Simulation summary

When SrYFe2O5 (space group P4/mmm) is calculated with OFR2, the density of states N(E) averaged over approximately EF ± 0.2 eV is 0.420 states/eV per atom, the spin polarization P close to the Fermi level is -54.89 % and the largest local spin magnetic moment μ_spin is 3.325 Bohr magnetons.
When RbPrSe2 (space group R-3m) (at 2 GPa) is calculated with LDA (VWN) (remark: doubtful), the density of states N(E) averaged over approximately EF ± 0.2 eV is 3.301 states/eV per atom.
When IrNi6Au (space group P4/mmm) is calculated with GGA-PBEsol, the density of states N(E) averaged over approximately EF ± 0.2 eV is 1.663 states/eV per atom, the spin polarization P close to the Fermi level is -26.00 % and the largest local spin magnetic moment μ_spin is 0.543 Bohr magnetons.
When WMoIrCu (space group Pmm2) is calculated with WC, the density of states N(E) averaged over approximately EF ± 0.2 eV is 0.681 states/eV per atom and the average Fermi velocity is 4.062 10⁵ m/s.
When AuAg2InSn4 (space group P-3m1) is calculated with HSE, the density of states N(E) averaged over approximately EF ± 0.2 eV is 0.401 states/eV per atom.
When CaCoSb2 (space group P4/nmm) (under an applied pressure of 6 GPa) is calculated with r²SCAN, the density of states N(E) averaged over approximately EF ± 0.2 eV is 0.505 states/eV per atom, the spin polarization P close to the Fermi level is -2.38 %, the largest local spin magnetic moment μ_spin is 0.872 Bohr magnetons and the orbital contribution to the magnetic moment of the most magnetic element is 0.043 Bohr magnetons.
When TiNb5NiPt (space group Pmm2) ((100) in-plane biaxial strain of -1.5%) is calculated with r2SCAN+SOC, the density of states N(E) averaged over approximately EF ± 0.2 eV is 0.747 states/eV per atom.
When Eu3SnZnTe5 (space group R3m) (under an applied pressure of 0.5 GPa) is calculated with GGA-PBEsol (remark: doubtful), the density of states N(E) averaged over approximately EF ± 0.2 eV is 1.286 states/eV per atom.
We ran MVS on Ir7Sn (space group Fm-3m) and found that its density of states N(E) averaged over approximately EF ± 0.2 eV is 0.647 states/eV per atom.
When TiPt2Se3Te3 (space group P3m1) is calculated with r2SCAN+D3(BJ), the density of states N(E) averaged over approximately EF ± 0.2 eV is 0.261 states/eV per atom, the polycrystalline shear modulus in the Voigt-Reuss-Hill approximation is 28.14 GPa, the E_Hill is 69.61 GPa, the stiffness matrix element C11 is 139.1 GPa, the stiffness matrix element C12 is 42.06 GPa and the stiffness matrix element C13 is 25.74 GPa.
When ZrNbGe2 (space group P-6m2) (under an applied pressure of 5 GPa) is calculated with WC, the density of states N(E) averaged over approximately EF ± 0.2 eV is 0.531 states/eV per atom and the average Fermi velocity is 5.102 10⁵ m/s.
When LaRhNiSnSb (space group P4/nmm) ((100) in-plane biaxial strain of -2%) is calculated with GGA-PBEsol, the density of states N(E) averaged over approximately EF ± 0.2 eV is 0.618 states/eV per atom, the energy relative to the unstrained structure is 11.05 meV per atom and the mean in-plane stress σ∥ (positive = tensile) is -4.506 GPa.